DFT results

When Sc8CSe3S4 in R-3m is calculated with r2SCAN meta-GGA, the average volume per atom is 18.1 Å³ per atom.

We ran r2SCAN+U+rVV10 on tetragonal Rb$_2$MnI$_2$Br$_4$ in I4/mmm and found that its average volume per atom is 33.2 Å³ per atom.

When LiUSb2S6 in P21/c is calculated with r2SCAN+rVV10, the average volume per atom is 24.1 Å³ per atom.

When rhombohedral Cs$_3$Gd$_2$Cl$_9$ in R$\bar{3}$c is calculated with r2SCAN+rVV10, the average volume per atom is 31.6 Å³ per atom.

We ran r2SCAN+rVV10 on trigonal RbKAu$_2$Te$_2$ in P$\bar{3}$m1 and found that its average volume per atom is 31.5 Å³ per atom.

We ran r2SCAN meta-GGA on tetragonal Ni$_3$Pt$_{12}$Cu in P4/mmm and found that its average volume per atom is 14.3 Å³ per atom.

When Ca2FeWO6 in P-1 is calculated with r2SCAN+U, the average volume per atom is 11.9 Å³ per atom.

We ran r2SCAN meta-GGA on tetragonal Ba$_2$Au$_7$As in P$\bar{4}$m2 and found that its average volume per atom is 24.5 Å³ per atom.